{"compound": "Ta2TiSiC4", "space_group": "P3m1", "method": "r2SCAN meta-GGA", "N(E) within ~0.2 eV of E_F [states/eV per atom]": 0.454, "Voigt–Reuss–Hill shear modulus [GPa]": 69.66, "Hill-averaged Young's modulus [GPa]": 187.4, "c11 [GPa]": 319.4, "c12 [GPa]": 129.3, "c13 [GPa]": 165.1}
{"compound": "Hf₂Ni₄ZnGa", "space_group": "P3̄m1, #164", "method": "GGA-PBEsol", "N(E) within ~0.2 eV of E_F [states/eV per atom]": 0.638}
{"compound": "L10 NiFe", "space_group": "P4/mmm", "system": "+1.12% shear strain between [100] and [001]", "method": "GGA-PBEsol", "N(E) within ~0.2 eV of E_F [states/eV per atom]": 0.645, "mean Fermi velocity ⟨v_F⟩ [10⁵ m/s]": 4.531, "near-E_F spin polarization [%]": -31.05, "largest local spin magnetic moment μ_spin [μ_B]": 2.533, "energy difference ΔE with respect to the unstrained lattice [meV/atom]": 0.618, "τ [GPa]": 1.642, "measured": "unstrained Fe0.5Ni0.5 (alloy, Fm-3m): ordered moment 2.6 μB (for Fe, neutron diffraction and magnetometry)"}
{"compound": "Co3Ni", "space_group": "Pm-3m", "system": "at 8 GPa", "method": "r2SCAN meta-GGA", "N(E) within ~0.2 eV of E_F [states/eV per atom]": 0.776, "mean Fermi velocity ⟨v_F⟩ [10⁵ m/s]": 3.621, "near-E_F spin polarization [%]": -69.84, "largest local spin magnetic moment μ_spin [μ_B]": 1.878}
{"compound": "AlIn₂N₂P", "space_group": "P3m1, #156", "method": "DFT-LDA", "N(E) within ~0.2 eV of E_F [states/eV per atom]": 0.120}
{"compound": "Hf₂C₃", "space_group": "Cmcm, #63", "method": "MS-PBEl", "N(E) within ~0.2 eV of E_F [states/eV per atom]": 0.141}
{"compound": "CaAg6Ge2", "space_group": "P4/mmm", "system": "on the lattice of CaAg6Sn2", "method": "HSEsol+SOC", "N(E) within ~0.2 eV of E_F [states/eV per atom]": 0.229}
{"compound": "cubic perovskite BaNbO₃", "system": "+1% (111) biaxial strain, out-of-plane dimension fixed", "method": "r2SCAN meta-GGA", "N(E) within ~0.2 eV of E_F [states/eV per atom]": 0.260, "energy difference ΔE with respect to the unstrained lattice [meV/atom]": 3.153, "average in-plane normal stress (+ tensile, − compressive) [GPa]": 4.042}